## MgO (magnesium oxide), Re_Mg, defect charge of -1
PBEsol results
d_Re–O (6 nearest O): 2.24 Å
force constant k of the Re–O stretch (6 nearest O atoms): 8.3 eV/Å²